DFT results

| Formula | Symmetry | System | Method | Result |
|---|---|---|---|---|
| MgPt2Ga | Fm-3m | - | LAK | volume 15.4 Å³/atom |
| CrBiTe2 | R-3m | under 4.5 GPa pressure | DFT (r2SCAN) | magnetic moment 0.00 μB/atom |
| MgMn2Hg2Te5 | Cm | constrained to the MgCd2Hg2Te5 lattice | hybrid DFT (HSE06) | magnetic moment 1.00 μB/atom |
| Sr2ScO3F | P4/nmm | - | WC | electron effective mass 0.46 m_e |